When KAsN2 [I-42d] is calculated with r²SCAN, the formation energy is 0.0 eV/atom.
When Bi3S5 [P1] is calculated with r2SCAN+rVV10, the formation energy is -0.4 eV/atom.
We ran r²SCAN on Co2N [Pnnm] and found that its formation energy is 0.2 eV/atom.
When Ti9SnSi2C6 [P-3m1] is calculated with r²SCAN, the formation energy is -0.9 eV/atom.